Within r2SCAN+rVV10, the band of the bend of OH bonded to Hf (mixed with the Hf-O stretch of OH bonded to Hf; torsion of OH bonded to Si; one mode per cell) at the reacting site after the step Hf-O-H* + InMe3 → Hf-O-InMe2* + CH4 (earlier: HfCl4 binds at O-H and loses Cl as HCl, then H2O replaces the grafted group's Cl with OH, releasing HCl (three times)) on SiO₂(101) (α-cristobalite, 4.9 single silanols/nm²) (1.6 nm² cell) (remark: such values missed their lab check in r2SCAN+rVV10; the product may have lower forms) is found to have a vibrational frequency in the harmonic approximation of 509 cm^-1 and a harmonic frequency with H replaced by D of 399 cm^-1.

Within r2SCAN+rVV10, the band of the bend of OH bonded to Si (4 modes per cell) at the reacting site before the step O-H* + Hf(NMe2)4 → O-Hf(NMe2)3* + HNMe2 on β-Si₃N₄(0001) with surface densities of 6.0 nm⁻² for OH and 6.0 nm⁻² for NH (1.5 nm² cell) (remark: such values missed their lab check in r2SCAN+rVV10) is found to have a harmonic band position averaged over modes with intensities as weights of 980 cm^-1 and a harmonic frequency with H replaced by D of 747 cm^-1.

Within r2SCAN+rVV10, the band of the Hf-F stretch of F bonded to Hf and Mo (mixed with the Hf-F stretch of F bonded to two Hf; the 3rd highest in wavenumber of 3 such; one mode per cell) at the reacting site after the step MoF6 → MoF5* + F* on (1̄11)-oriented monoclinic HfO₂ with a bare surface (1.3 nm² cell) (remark: such values missed their lab check in r2SCAN+rVV10; other bonds also changed, which the equation doesn't show; the product may have lower forms; less sure, as it couples to atoms that were held) is found to have a vibrational frequency in the harmonic approximation of 431 cm^-1.